DFT results

GGA-PBEsol predicts that trigonal Hg3Zn3S5Se [P3m1, trigonal] (-2% biaxial strain in the (0001) plane) has a calculated band gap of 0.0 eV.
GGA-PBEsol predicts that hexagonal ordered Si0.5Sn0.5 [P-6m2, hexagonal] (remark: doubtful: the gap is so narrow that the bands may be crossed or inverted) has a calculated band gap of 0.1 eV.
PBE0@PBE gives anatase-type ZrO2 [I4_1/amd, tetragonal] (-2.25% uniaxial strain along [001], other dimensions held) a calculated band gap of 6.6 eV. Experimentally, unstrained ZrO2 (phase not stated) has a band gap of 5.7 eV (approximate).
GGA-PBE gives tetragonal BaSrZr2O6 [P4/mmm, tetragonal] (-2.4% biaxial strain in the (110) plane, other dimensions held) a calculated band gap of 3.2 eV.
HSE06@PBE gives tetragonal AlGa2P3 [I-4m2, tetragonal] (+3% biaxial strain in the (001) plane) a calculated band gap of 1.9 eV.
GGA-PBE gives monoclinic Zn2GeSiN4 [P2_1, monoclinic] a calculated band gap of 2.8 eV.
SCAN predicts that GeSiN2O [Cm] has a calculated band gap of 3.9 eV.
SCAN predicts that monoclinic ordered TiSi0.5Ge1.5 [Cm, monoclinic] has a calculated band gap of 0.0 eV.
r²SCANh predicts that trigonal ordered CdSe0.5Te0.5 [P3m1, trigonal] has a calculated band gap of 1.2 eV.
GW (G₀W₀@PBEsol) predicts that 2H-WS2 has a calculated band gap of 1.4 eV. In the lab, WS2 (P63/mmc) shows a band gap of 1.4 eV (indirect, bulk).
vdW-DF-cx gives orthorhombic GeZr3O8 [Pmmm, orthorhombic] (on the lattice of HfZr3O8) a calculated band gap of 0.9 eV.
PBE0@PBE predicts that tetragonal Zr2PbSiO8 [I-4m2, tetragonal] (+1.6% uniaxial strain along [001]) has a calculated band gap of 4.5 eV.
HSE03 gives rhombohedral CuBiF4 [R-3m, rhombohedral] a calculated band gap of 2.3 eV.
PBE+D3(BJ) gives TiReS3Se [P3m1] a calculated band gap of 0.0 eV.
LDA (VWN) gives WMoS3Te [P3m1] a calculated band gap of 0.2 eV.
GGA-PBEsol predicts that tetragonal Co2PdPtCu4 [P4mm, tetragonal] (at 15 GPa) has a calculated band gap of 0.0 eV.
HSE06@PBE gives hexagonal NaCl [P6_3/mmc, hexagonal] a calculated band gap of 6.1 eV. Measurements on NaCl (Fm-3m) find a band gap of 8.7 eV (single crystal, direct).
GGA-PBE predicts that orthorhombic TaTi3Si8 [Pmm2, orthorhombic] has a calculated band gap of 0.0 eV.
GGA-PBE predicts that tetragonal ScAg2 [I4/mmm, tetragonal] (+0.5% uniaxial strain along [110]) has a calculated band gap of 0.0 eV.
PBE+SOC gives monoclinic AlBNP [Pm, monoclinic] a calculated band gap of 0.0 eV.
HSEsol gives rhombohedral GeScSbS4 [R3m, rhombohedral] a calculated band gap of 0.7 eV.
GW (G₀W₀@PBE) predicts that c-BN (+1.5% biaxial strain in the (111) plane) has a calculated band gap of 6.0 eV. Experimentally, unstrained BN (zincblende, F-43m) has a band gap of 6.4 eV (300 K, indirect).
HSE06@PBE gives monoclinic ordered In0.5Al1.5O3 [Cm, monoclinic] a calculated band gap of 5.1 eV.
PBE+rVV10L predicts that tetragonal Li3AsO4 [I4/mmm, tetragonal] has a calculated band gap of 1.5 eV.